Computed values

amorphous InGaZnO₄, Ga atom (bonded to 4 O; 3.10 Å from the defect) at an O vacancy holding two H (charge +2; as one H on metal and a hydroxyl; the missing O was bonded to 2 Ga and 1 Zn; nearest metals Ga at 2.0 Å, Zn at 2.1 Å, Ga at 2.5 Å, Ga at 3.1 Å and In at 3.4 Å)
functional: HSE06 on r²SCAN geometries
remark: such values missed their lab check; a learned potential made the glass
nuclear quadrupole coupling constant C_Q of ⁷¹Ga: -17.5 MHz

amorphous Ga₂O₃, Ga atom (with a share of the trapped electrons; neighbours O at 1.89, 1.91 and 1.93 Å; nearest metal Ga at 2.37 Å; 3.17 Å from the defect) at interstitial H (charge -1; as a hydroxyl; nearest metals Ga at 2.4 Å, Ga at 2.7 Å, Ga at 2.8 Å, Ga at 2.9 Å and Ga at 3.1 Å)
functional: HSE06 on r²SCAN geometries
remark: such values missed their lab check; a learned potential made the glass; metals trap two of the electrons, and in HSE06 such forms are almost never as stable as charge +1
nuclear quadrupole coupling constant C_Q of ⁷¹Ga: -28.8 MHz
EFG asymmetry parameter η: 0.31